According to LAK ΔSCF on r²SCAN geometries, an O atom (of a hydroxyl; neighbours Ga at 1.90 Å (which has 4 O), In at 2.27 Å (6 O), In at 2.35 Å (6 O); H at 0.972 Å; 0.97 Å from the defect) at interstitial H (charge +1; as a hydroxyl; nearest metals Ga at 2.3 Å, In at 2.6 Å, Ga at 2.7 Å, In at 2.9 Å and In at 2.9 Å) in indium gallium oxide (amorphous, 1 In per 5 Ga) (remark: a learned potential made the glass; without the cell's charged background, about 0.2 eV higher per unit of positive charge) has a ΔE$_B$(O 1s) with respect to the pristine-film O average of 2.04 eV.